Computed values

With PBEsol at r2SCAN's lattice, we obtain for a nearest-neighbor C_{P}–S_{P} pair in InP (indium(III) phosphide) (charge 0, Cs symmetry) a C–In separation averaged over 4 neighbours of the defect's carbon atom (64-site supercell, single-k-point sampling) of 2.224 Å.